Calculated properties

crystal & symmetry & case & theory & remark & result \\
\hline
triclinic RbSe₃ & No. 2 & - & DFT (r2SCAN) & - & hole mass (harmonic mean over directions) 1.662 m_e \\
Ir3CuZn4 & I4/mmm & (100) surface, 10.5 Å film & SG4 & - & work function 4.92 eV \\
vacancy-ordered double perovskite Rb2TiCl6 & Fm-3m & - & PET-OMat-S+D3(BJ) (machine-learned potential) & - & bulk modulus 15 GPa \\
FeAsSe & P21/c & (110) surface, 11.8 Å film & EV93 & doubtful & largest spin moment on one atom 2.561 μB \\